* isolated slab with 8 metal-atom layers built from bulk ferroelectric Pca21 Hf₀.₅Zr₀.₅O₂ in the (011) orientation, slab with 3 additional O per side in a 37 Å² cell forming surface peroxide, c as the polar axis, Hf planes alternating with Zr planes: r2SCAN+rVV10 (remark: not checked against measurements; includes the effect of the field from its faces' net charge) surface excess energy per unit area relative to the parent crystal and gaseous O₂ at 0 K, averaged over both sides 2.499 J m⁻², E_form from bulk monoclinic P21/c and free molecular O₂ at 0 K 769.5 meV per cation